When Hf2TiVN4 (space group P4mm) (-2.4% uniaxial strain along [100]) is calculated with r2SCAN, the cell volume per atom is 10 A^3/atom.

We ran r2SCAN on MgZn3O4 (space group Pm) (+1.5% biaxial strain in the (010) plane) and found that its direction-averaged hole mass m$_h$ (harmonic mean) is 0.766 mₑ, its strain energy per atom is 3.876 meV atom⁻¹ and its ⟨σ$_∥$⟩ (tension positive) is 3.577 GPa.

When a sheet of PbSnO2 is calculated with PBE0@PBE, the calculated minimum direct energy gap is 4.125 eV.

When ordered InP$_{0.25}$As$_{0.5}$Sb$_{0.25}$ (space group #6) is calculated with LDA, the calculated electronic band gap is 0.0 eV.

We ran HSE06@PBE on CdZrO$_3$ (space group #161) (-1.5% uniaxial strain parallel to [1-100]) and found that its calculated minimum direct energy gap is 4.187 eV.

We ran PBE on K$_3$SbTe$_4$ (space group #161) (uniaxial strain ∥ [11-20]: -2.4%, transverse dimensions constant) and found that its mean distance to the closest neighbouring atom is 3.044 Å, its shortest Te–neighbor distance in the first coordination shell is 2.766 Å and its longest Te–neighbour distance in the first coordination sphere is 2.774 Å.

When ordered NbAs$_{0.75}$P$_{0.25}$ (space group #5) ((010) in-plane biaxial strain of -1.6%) is calculated with PBEsol, the calculated electronic band gap is 0.0 eV.

We ran PBE+D3(BJ) on BiSbTe$_3$ (space group #160) and found that its cell volume per atom is 32 A^3/atom.